Simulation summary

MACE-MPA-0 (machine-learned potential) gives a neutral Ag-on-Se antisite in AgPd2Se4 (Fd-3m) (56-atom supercell, referenced to the pure elements) a defect formation energy of 0.96 eV.
r2SCAN+D3(BJ) predicts that a Pt atom occupying a Mg lattice site (site 2 of 2) in Mg2SiO4 (P-3m1) (12.5% Pt doping) has a calculated maximum bandgap in the neighbourhood of the Fermi energy of 1.543 eV and a calculated occupied-unoccupied gap of 1.543 eV. When undoped Mg2SiO4 (forsterite, Pnma) is measured, the band gap is 8.8 eV (298 K, approximate value).
N12-SX predicts that the (11-20) surface of VInMgCl6 (P312) (slab thickness = 12.6 Å) has a maximum site-projected spin moment of 1.824 μ_B.
DFT (PBEsol) predicts that W substituting for Pd in TaPd (P4/nmm) (6.25% W) has a mean density of states in a window of roughly ±0.4 eV centred on EF of 0.608 states/eV per atom.
r2SCAN+SOC predicts that a La atom occupying a Sr lattice site in Ga2Zn2YSr (C2/m) (substituted fraction x = 1/4) has a mean density of states in a window of roughly ±0.4 eV centred on EF of 0.382 states/eV per atom.
DFT (PBEsol) predicts that Zn substituting for In (site 1 of 3) in AuInBi (P3m1) (1 in 12) has a substitution energy of 0.23 eV.
DFT (PBEsol) predicts that CuNiSrSi (P-6m2) has a softest optical mode frequency at q = 0 (negative if unstable) of 49.86 cm-1.
r2SCAN meta-GGA gives a P atom occupying a S lattice site in ordered KLiS0.5Se0.5 (P4mm) (substituted fraction x = 1/4) a cell spin magnetic moment of 1 μ_B and a maximum site-projected spin moment of 0.508 μ_B.
PBEsol+DMFT gives VB3 (C2/m) a largest persistent d-electron local moment in the paramagnet of 0.027 μ_B, an instantaneous d-shell moment (maximum over sites) of 1.740 μ_B and a quasiparticle mass enhancement factor m*/mb of 1.124.
r2SCAN meta-GGA gives NbAgCs2S4 (Fddd) a harmonic average of the effective mass of holes over crystal directions of 1.724 m_e.
r2SCAN meta-GGA gives Y2Co2In (P4/mbm) (remark: doubtful: it relaxed to a cell whose proportions differ from the given one's by over 8%) a ΔHf of -0.28 eV/atom.
HSE06 hybrid DFT predicts that GaRu3Ti2 (P4/mmm) has a mean density of states in a window of roughly ±0.2 eV centred on EF of 0.343 states/eV per atom.
HISS gives MoNiCu (P-6m2) a mean density of states in a window of roughly ±0.2 eV centred on EF of 0.276 states/eV per atom and a mean Fermi speed of 6.177 10⁵ m/s.
HSE06 hybrid DFT predicts that the (100) surface of KCd2F5 (Immm) (3.5 Å film) has an avg. NN distance rNN of 2.241 Å, a z_max − z_min of the slab's atomic positions of 3.273 Å and a shortest interatomic distance of 2.183 Å.
DFT-LDA predicts that a Pb atom occupying a K lattice site in MnAuK2Br6 (P-1) (substituted fraction x = 1/6) (remark: doubtful: it includes the strain energy of another functional's geometry) has a substitution energy of 2.18 eV.
HSE06 hybrid DFT predicts that Ru4WTi3 (R-3m) has a mean density of states in a window of roughly ±0.2 eV centred on EF of 0.561 states/eV per atom.
DFT (PBEsol) predicts that the (11-20) surface of ordered GeS0.5Se0.25Te0.25 (R3m) (slab thickness = 7.8 Å) has a CBM depth below vacuum of 4.09 eV.
r2SCAN meta-GGA predicts that a neutral Cu self-interstitial in PtCuF6 (P-31c) (supercell size: 48 atoms) has a spin polarization P close to the Fermi level of -99.94 %, a cell spin magnetic moment of 5 μ_B and a maximum site-projected spin moment of 0.749 μ_B.
DFT (PBEsol) predicts that a Ti atom occupying a Mg lattice site in rocksalt MgSe (Fm-3m) (substituted fraction x = 1/16) (remark: doubtful: the moment doesn't fit the electron count, so bands are partly filled on this k-mesh) has a cell spin magnetic moment of 1.861 μ_B and a maximum site-projected spin moment of 1.372 μ_B.
HSE06 hybrid DFT gives the (1 0 0) surface of ordered Ta3W0.5Mo0.5 (I4/mmm) (slab thickness = 6.9 Å) a calculated electronic band gap of 0.00 eV.
HSE06 hybrid DFT gives the (0 1 0) surface of ZnO (Pbca) (slab thickness = 9.6 Å) a calculated electronic band gap of 2.90 eV. Measurements on bulk ZnO (P63mc) find a band gap of 3.4 eV (298 K).
HSE06 hybrid DFT gives ordered Zr0.5Ti0.5FeIrGa (P-4m2) an a-axis lattice constant of 4.285 Å, a c-axis length of 6.088 Å, a mass per unit volume of 11.51 g/cm³, an avg. NN distance rNN of 2.609 Å and an average distance from Zr to its 8 nearest neighbors of 2.668 Å.
HSE06 hybrid DFT predicts that the (110) surface of Ti4AuIn3 (P4/mmm) (8.3 Å film) has a calculated electronic band gap of 0.00 eV.
r2SCAN meta-GGA predicts that the (100) surface of W2CoPt (I4/mmm) (9.4 Å film) has a surface energy per unit area of 3.30 J m⁻².
MACE-MPA-0 (machine-learned potential) predicts that the (100) surface of NiCu2Si (I-4m2) (9.0 Å film) has a surface energy per unit area of 1.56 J m⁻².
HSE06 hybrid DFT gives Cd substituting for Sb in Nb5Ge2Sb (Fmmm) (1 in 4) a mean density of states in a window of roughly ±0.4 eV centred on EF of 0.381 states/eV per atom.
rVV10 predicts that a vanadium atom occupying a Pt lattice site in 1T-PtS2 (16.7% V doping) (remark: doubtful) has a cell spin magnetic moment of 1.064 μ_B.
DFT (PBEsol) predicts that Se substituting for O (site 4 of 4) in NaFeSO4F (P-1) (1 in 16) has a cell spin magnetic moment of 0.000 μ_B and a maximum site-projected spin moment of 3.403 μ_B.
v2-sregTM gives the (1 1 0) surface of ZnMoZrHf (F-43m) (slab thickness = 4.7 Å) a mean density of states in a window of roughly ±0.2 eV centred on EF of 1.285 states/eV per atom.
BEEF-vdW gives a Ni atom occupying a Cd lattice site in wurtzite CdS (P63mc) (substituted fraction x = 1/18) a cell spin magnetic moment of 1.999 μ_B and a maximum site-projected spin moment of 1.271 μ_B.
HSE06 hybrid DFT gives the (10-10) surface of Fe3Al2Si (P63/mmc) (4.1 Å film) (remark: doubtful: it includes the strain energy of another functional's geometry) a surface energy per unit area of 1.58 J m⁻².
PET-OMat-S (machine-learned potential) gives Au substituting for Pd in Hf2PdSb3 (P-4m2) (1 in 4) a substitution energy of 0.39 eV.